The F_i–Sn_Ga complex in monoclinic InGaZnO4 [P2/m, #10] (Ga and Zn ordered in rows, charge +1, spin 1/2, about Cs symmetry, nucleus: F with 2 Zn at 1.95 Å and 1 Sn at 2.07 Å, part of the defect, 2.29 Å from the atom with the most spin) was studied in r2SCAN on HSE06 geometries (remark: in a test radical the isotropic part was over 25% off the all-electron value), where its ¹⁹F isotropic hfc constant equals 106 MHz and its anisotropic hf coupling A_aniso of ¹⁹F (A∥ = A_iso + 2A_aniso) equals 48.1 MHz.
the gas-phase dissociative ionization e⁻ + Ti(C5Me5)(OMe) → Ti(OMe)⁺ + C5Me5 + 2 e⁻ was studied in B2GP-PLYP-D3(BJ)//ωB97X-D3(BJ) (remark: not checked against measurements), where its thermochemical threshold Eth(0 K) equals 10.55 eV.
Within transition-state theory on r2SCAN+rVV10, the reaction C4H10N* + H* → BuNH2 at a full inhibitor layer of butylamine (bound by BuNH2 + OH* → C4H10N* + H2O; 4.2 per nm²) on amorphous HfO2 with 6.7 OH per nm² (1.19 nm² cell) (remark: this method missed its lab check on layers' densities and losses; one patch of a glass that a learned potential made) is found to have a log10(r_net / s⁻¹) per site at 150 °C, competing reactions neglected of 5.1, a log10(r_net / s⁻¹) per site at 250 °C, competing reactions neglected of 6.6, a log10(r_net / s⁻¹) per site at 350 °C, competing reactions neglected of 7.5 and a log10(r_net / s⁻¹) per site at 450 °C, competing reactions neglected of 8.2.
The 12 Ga atoms in amorphous indium gallium zinc oxide with an atomic ratio of In:Ga:Zn = 1:1:4 (no defects, quench #3) was studied in LAK on r2SCAN geometries (remark: such values missed their lab check; a learned potential made the glass), where its avg. ⁷¹Ga QCC magnitude (C_Q, all sites) equals 13.9 MHz and its ⟨abs(C_Q)⟩ of ⁷¹Ga over the 10 sites with 4 Ga–O bonds each equals 12.8 MHz.
layered hexagonal Al0.75Sc0.25N doped with 16.7 cat% Ga, held flat (epitaxial constraint: wurtzite-phase (0001), biaxial strain +3%, single quasirandom configuration, Al28Sc12Ga8N48) was studied in r2SCAN+rVV10, where its average AIM (Bader) charge of Al equals 2.51 e, its average AIM (Bader) charge of Ga equals 1.71 e, its average AIM (Bader) charge of Sc equals 1.87 e and its average AIM (Bader) charge of N equals -2.22 e.
NH2 on clean Mo(110) (coverage 0.89 × 10¹⁴ cm⁻², molecular state) was studied in r2SCAN+rVV10 (remark: this method missed its lab check), where its adsorption energy (negative if bound) equals -3.79 eV.
An Os_Zr center in m-ZrO2 (net spin moment: 3 μB for charge +1, 2 μB for charge 0) was studied in DD-r2SCAN (remark: such values missed their lab check), where its PL band width W(0 K) for electron capture by the +1 state equals 0.54 eV.
alpha-Pt2Si (Fuchs–Sondheimer p = 0, no grain-boundary scattering, averaged over orientations) was studied in PBEsol + a Boltzmann size-effect model (remark: not checked against measurements; its bulk resistivity comes from a calculation that missed its lab check), where its ρ_film (5 nm, 295 K) equals 16.7 uOhm cm, its ρ_film (10 nm, 295 K) equals 11.1 uOhm cm, its ρ_film (20 nm, 295 K) equals 7.86 uOhm cm and its ρ_film (50 nm, 295 K) equals 5.71 uOhm cm.
An O atom (neighbours Zn at 1.90 Å (which has 3 O), Zn at 1.96 Å (4 O), Zn at 1.97 Å (4 O), Zn at 2.00 Å (4 O); 2.68 Å from the defect) at an O vacancy (charge +2; the missing O was bonded to 1 In and 2 Zn; nearest metals In at 2.1 Å, Zn at 2.3 Å, Zn at 3.0 Å, Ga at 3.3 Å and Zn at 3.4 Å) in amorphous indium gallium zinc oxide with an atomic ratio of In:Ga:Zn = 1:3:6 (1 eV smearing, energy calibration from the experimental ZnO peak position) was studied in r2SCAN with a full core hole (remark: such values missed their lab check; a learned potential made the glass), where its leading-edge position of the O K-edge XAS at σ_abs = 0.25 Mb equals 532.29 eV, its O K-edge XAS centroid (528–548 eV) equals 538.73 eV, its X-ray absorption peak energy Ep (O K edge, 1st of 3 peaks) equals 534.6 eV, its O K-edge XAS peak position (peak 2 of 3) equals 536.4 eV and its energy position of peak 3 of 3 in the O K-edge absorption spectrum equals 547.2 eV.
Within ωB97M-V/C-PCM//B3LYP-D4, the Si-C hydrolysis step in acidic wet etching of low-k OSG (modeled by the SiF3-CH3 cluster) with aqueous H3O⁺ (associative pathway, 6 additional explicit waters, etchant concentration 1 mol/L) (remark: this method missed its lab check; the change with temperature is unreliable; probably too high, as the hydronium must stay beside the bond) is found to have a decadic logarithm of the Eyring–Polanyi rate per bond in s⁻¹ at 80 °C with etchant at 1 mol dm⁻³ of -13.8 and a decadic logarithm of the Eyring–Polanyi rate per bond in s⁻¹ at 160 °C with etchant at 1 mol dm⁻³ of -10.8.
layered hexagonal GaN doped with 8.33 cat% B, held flat (epitaxial constraint: wurtzite-phase (0001), biaxial strain -3%, single quasirandom configuration, Ga44B4N48) was studied in r2SCAN meta-GGA (remark: not checked against measurements), where its relative energy (wurtzite film = 0) equals 531.1 meV per formula unit.
Within PBE0-D3(BJ)//ωB97X-D3(BJ), the gas-phase dissociative ionization e⁻ + Al(SiMe3)Cl2 → Al(SiMe3)Cl⁺ (rearranged) + Cl + 2 e⁻ (remark: not checked against measurements) is found to have a thermochemical threshold Eth(0 K) of 10.98 eV.
Within r2SCAN+rVV10, a Zn atom (bonded to 2 C) of gaseous diisopropylzinc (Zn(iPr)2) (isolated gas-phase molecule) is found to have a bond distance R(Zn–C) of 1.94 Å.
The reaction Si3H8(g) → Si2H5* + SiH3* (dissociative adsorption) at two neighbouring atoms of a step's edge (bare Si and bare Si) on otherwise H-covered Si(001)-2×1 with unrebonded SB steps (4.73 nm² cell) was studied in RPBE//r2SCAN+rVV10 (remark: r2SCAN+rVV10 missed its lab check on barriers; a spin crossing wasn't calculated), where its activation barrier from the adsorbed state equals 0.65 eV, its TS energy vs. separated reactants equals 1.15 eV, its energy barrier of the reverse step equals 2.50 eV and its max(Ej − Ei) over all states i and later states j of the reaction path equals 1.15 eV.
Within a mean-field microkinetic model on rev-vdW-DF2 (worse than guessing on published processes), thermal ALD of NiAl on Al/Ni-terminated NiAl(110) from Ni(Me-amd)2, then Al(CH3)2Cl, then H2 (doses: 10 Pa for 2 s then 100 Pa for 10 s then 100 Pa for 10 s, with 5 s purges, Me-amd: N,N'-dimethylacetamidinate) (remark: this model missed its lab check; growth from the precursor alone may be false; the precursor already loosens a ligand as it lands; the model has no sink for the precursor's carbon, so any that stays limits growth; unlimited, CVD-like growth from an endless supply of gas, with solid C favoured; the amount may depend on the film's assumed reach) is found to have a net growth per cycle of aluminum at a deposition temperature of 400 °C of 6400 atoms/nm² and a net growth per cycle of nickel at a deposition temperature of 400 °C of 6400 atoms/nm².
The reaction SiH4(g) → SiH3* + H* (dissociative adsorption; SiH3 goes to the Si atom and H to the Ge atom) at the two atoms of one dimer (bare Si and bare Ge) on clean Si0.5Ge0.5(001)-2×1, strained to the lattice of Si (−2.0%) (2.36 nm² cell) was studied in HSE06-D3(BJ)//r2SCAN+rVV10 (remark: not checked against measurements; one random arrangement of the alloy), where its adsorption energy before reaction (negative if bound) equals -0.48 eV and its energy of the product relative to the separated reactants equals -1.95 eV.
Within r2SCAN+rVV10, (Zn, Si)-codoped w-GaN with Zn on 4.17% and Si on 4.17% of cation sites (unstressed, disorder represented by a single Ga44Zn2Si2N48 quasirandom cell) is found to have an average AIM (Bader) charge of Ga of 1.67 e, an average AIM (Bader) charge of Zn of 1.12 e, an average AIM (Bader) charge of Si of 3.15 e and an average AIM (Bader) charge of N of -1.71 e.
Within r2SCAN+rVV10, the reaction CH3O3S* + H* → MeSO3H at a full inhibitor layer of methanesulfonic acid (bound by MeSO3H + NH2* → CH3SO3* + NH3; 3.4 per nm²) on amorphous Si3N4 with 4.3 NH2 and 4.3 NH per nm² (1.16 nm² cell) (remark: this method missed its lab check on layers' densities and losses; a lower path may exist; its edge-sharing tetrahedra may be unusually reactive; one patch of a glass that a learned potential made; the slab has a lower form) is found to have a ΔE‡ of 3.26 eV.
the gas-phase silyl-transfer TS leading from the reactants NbBr5 and SiH4 to the products Nb(SiH3)Br4 and HBr (on the S = 0 spin surface) was studied in ωB97X-D3(BJ), where its d(Nb–Br) of the breaking bond equals 3.14 Å, its Nb–Br Mayer BO (bond being broken) equals 0.37, its d(H–Si) of the breaking bond equals 2.03 Å, its H–Si Mayer BO (bond being broken) equals 0.09, its bond-forming Nb···Si distance equals 2.65 Å and its forming-bond Nb-Si Mayer BO equals 0.88.
The reaction Si-OH + H2 → Si-H + H2O of one molecule with one Si-OH bond in amorphous SiO2 with one OH group per six Si atoms (Si36O75H6 model) (at a representative 1.61 Å Si–O bond, with the attacked Si coordinated by 4 O, and the leaving O by 1 H and 1 Si at 127° to that bond) was studied in r2SCAN on r2SCAN+rVV10 geometries (remark: not checked against measurements; the glass is a bond-switching model), where its encounter complex energy relative to the infinitely separated molecule and glass equals -0.03 eV.
a free pair of neutral chromium and gold atoms (different orbitals for different spins, lowest state found) was studied in scalar-relativistic r2SCAN, where its 2M_S at R = 2.2 Å equals 5.
Within rev-vdW-DF2, the dissociation of adsorbed Ta(CH3O)5 into adsorbed Ta(CH3O)4 and CH3O on the Si-terminated TaSi2(10-12) surface (remark: this method puts whole depositions too far uphill) is found to have a reaction energy relative to isolated adsorbed species, without coadsorbate interactions of -0.77 eV.
Within r2SCAN ΔSCF on r2SCAN+rVV10 geometries, a C atom (bonded to 3 H and Si; C-Si 1.86 Å; one of 2 alike) of intact adsorbed SiMe3(NMe2) on dried a-SiO2 with strained, exposed Si atoms and 1.4 free OH groups per nm² (surface coverage 0.69 nm⁻²) (remark: not checked against measurements; one small patch, and a learned potential made the glass; the surface is metastable, as it has a lower form) is found to have a C 1s core-electron binding energy (CEBE) relative to that of C with 3 H and one Si as bonded neighbours in the free Me3SiNMe2 molecule of 0.84 eV, an initial-state shift ΔE_init(C 1s) relative to C bonded to 3 H and Si in a free Me3SiNMe2 molecule of 1.51 eV and a relaxation contribution to the C 1s XPS chemical shift (referenced to C with 3 H and one Si as bonded neighbors in TMSDMA vapor) of -0.67 eV.
outward diffusion of H at the Al-terminated Al3Ti(110) surface (1.4 H atoms/nm², from its most stable site up to 2.15 Å deep to that on the surface, no tunneling) was studied in RPBE + harmonic transition-state theory on rescaled rev-vdW-DF2 geometries and vibrations (remark: not checked against measurements), where its log₁₀[k(200 °C)/s⁻¹] equals 10.3, its log₁₀[k(300 °C)/s⁻¹] equals 10.8 and its log₁₀[k(400 °C)/s⁻¹] equals 11.1.
a free pair of neutral bromine and lead atoms (lowest-energy state found, classical scattering from the repulsive branch, as a function of c.m. collision energy) was studied in scalar-relativistic PBE0 (remark: not checked against measurements), where its momentum-transport cross section for collisions at 100 eV equals 5.36 Å², its momentum-transport cross section for collisions at 300 eV equals 3.43 Å², its momentum-transport cross section for collisions at 1000 eV equals 1.95 Å² and its momentum-transport cross section for collisions at 3000 eV equals 1.06 Å².
Within B2GP-PLYP-D3(BJ)//ωB97X-D3(BJ), the gas-phase dissociation SnCp(OH) → Sn(OH) + Cp (remark: not checked against measurements) is found to have a 0 K bond dissociation energy of 2.82 eV.
the reaction HMe-amd* → Me-amd* + H* on Ni/Si-terminated NiSi(111) (HMe-amd: N,N'-dimethylacetamidine, Me-amd: N,N'-dimethylacetamidinate) was studied in harmonic transition-state theory on RPBE//rev-vdW-DF2, where its log₁₀ of the forward rate constant kf (s⁻¹) at 200 °C equals 6.9, its log₁₀ of the forward rate constant kf (s⁻¹) at 300 °C equals 8.1, its log₁₀ of the forward rate constant kf (s⁻¹) at 400 °C equals 8.9, its log₁₀(k_−1/s⁻¹), reverse step, per site with θ = 1 for each reacting adsorbate, T = 300 °C equals 2.5 and its log₁₀ of the surface reaction probability per collision from the gas phase at 300 °C equals -4.1.
Within LAK with a full core hole on r2SCAN geometries, an O atom (neighbours Ga at 1.91 Å (which has 4 O), Zn at 2.01 Å (4 O), Zn at 2.02 Å (4 O), In at 2.47 Å (6 O)) in amorphous indium gallium zinc oxide with an atomic ratio of In:Ga:Zn = 3:1:1 (quenched, defect-free, sample ID 1, 1 eV broadening applied, energy calibrant: measured ZnO peak) (remark: not checked against measurements; a learned potential made the glass) is found to have an O K-edge σ_abs at peak 1 of 3 of 1.04 Mb, an absolute height of the 2nd of 3 peaks in the oxygen K-edge absorption spectrum of 0.97 Mb and an O K-edge XAS peak height (absolute cross section, 3rd of 3 peaks) of 0.52 Mb.
Within DFT (PBEsol), orthorhombic Pd5Ga3 [Pbam, #55] (r2SCAN-relaxed structure, c < a < b) is found to have a ballistic conductance per unit area across the (001) plane of 0.458 ×10¹⁵ S/m², a ballistic conductance per unit area across the (100) plane of 0.401 ×10¹⁵ S/m², a ballistic conductance per unit area across the (010) plane of 0.382 ×10¹⁵ S/m², a ballistic conductance per unit area across the (110) plane of 0.394 ×10¹⁵ S/m², a ballistic conductance per unit area across the (101) plane of 0.443 ×10¹⁵ S/m² and a ballistic conductance per unit area across the (011) plane of 0.457 ×10¹⁵ S/m².
Within rev-vdW-DF2, an ordered monolayer of the carboxylic acid C13H26O2 (R-COOH → RCOO* + H*, R = dodecyl, H* on a surface anion) on uncoated Cu2O(111) substrate (remark: not checked against measurements; a non-stoichiometric surface may be more stable; a small difference, which magnifies errors; at one density or more, not every molecule is bonded to the surface; at one density or more, protons moved, so the layer isn't quite the equation's product; at one density or more, includes a rearrangement of the surface) is found to have a reaction energy per additional molecule as coverage goes from 3.23 to 4.84 nm⁻² (negative if favourable) of -1.8 eV.
oxygen-vacancy–fluorine complex near the interface of an amorphous HfO2 film on amorphous InGa3Zn2O8 (a-InGa3Zn2O8 side of interface 2, d = 0.7 Å) was studied in HSE06 hybrid DFT (remark: one site in one model), where its net spin polarization N↑ − N↓ in charge state +1 equals 0.00 μB, its F–Ga bond length, the shortest bond of the F atom, in charge state +1 equals 2.092 Å and its IAO charge of the F atom, charge state +1 equals -0.57 e.
Within DFT (PBEsol), Mg-Ta co-doped m-HfO2 (P21/c), 6.25 cat% Mg and 12.5 cat% Ta (unstressed, disorder represented by a single Hf26Ta4Mg2O64 quasirandom cell) (remark: not checked against measurements) is found to have a computed bandgap (counting any defect levels) of 3.53 eV.